Computed values

At the LDA+U level, NiTa2F12 (P-1, #2) shows a computed band gap of 4.10 eV.

According to PBEsol+DMFT, the (100) surface of CaCoNiGe2 (I-4m2) (5.9 Å film) has a computed band gap of 0.00 eV.

At the GGA-PBEsol level, a (001)-oriented surface of SrSeO3 (strontium selenite) (P21/m, #11) (18.7 Å film) shows a surface energy σ of 0.29 J/m2.

At the HSE06 hybrid DFT level, the Mn4AlSnC2 (11-20) surface (P-6m2, #187) (4.4 Å film) (remark: not the ground state; doubtful: it includes the strain energy of another functional's geometry) shows a surface energy σ of 1.43 J/m2.

At the HSE06 hybrid DFT level, ordered Cd0.8Hg0.2Te (I-4m2, #119) shows a V/N of 35.3 Å³/atom.

At the PBEsol+D3 level, Ca2AgInSe4 (I-42m) shows a computed band gap of 1.23 eV.

According to r2SCAN meta-GGA, TiRh2Ge (I4/mmm) has a Debye temperature Θ_D from the average sound velocity of 394.8 K.

According to PBEsol+U, the Li3UO4 (100) surface (I4/mmm, #139) (6.7 Å film) has a net spin moment of 0.12 μ_B/atom.